First-principles data

[r²SCAN] Ca8Mg2Pd [C2/m, #12]: average Bader charge of Ca = 1.10 e, average Bader charge of Mg = -2.73 e, average Bader charge of Pd = -3.35 e
[r²SCAN] AlAsCa2Ge [P21/m, #11]: elastic stiffness C11 = 72.6 GPa, elastic stiffness C12 = 40.9 GPa, elastic stiffness C13 = 37.8 GPa, elastic stiffness C22 = 106 GPa, elastic stiffness C23 = 19.3 GPa, elastic stiffness C33 = 91.1 GPa
[r²SCAN+U+rVV10] AgCl4CsMn [P21/m, #11]: average Bader volume of Cs = 37.6 Å^3, average Bader volume of Ag = 20.6 Å^3, average Bader volume of Mn = 13.2 Å^3, average Bader volume of Cl = 31.2 Å^3
[r²SCAN+rVV10] C40H26Br2 [C2, #5]: band-gap shift per unit pressure = -120 meV/GPa, calculated bandgap volume deformation potential αV = 1.27 eV, calculated change in the smallest direct energy gap per unit volumetric strain = 0.59 eV, bulk modulus of elasticity = 10.5 GPa